First-principles data

Crystal & Case & Functional & Result \\
\hline
AlCu5 & (10-10)-oriented slab, about 8 Å thick ({11-20} on the underlying hexagonal axes), with Ag for the outermost Cu & DFT-PBEsol & work function 4.3 eV \\
NiYSiN & (100)-oriented slab, about 7 Å thick (on the ordered crystal's own axes), with Fe for the outermost Ni & DFT (r2SCAN) & net magnetic moment 0.2 μB/atom \\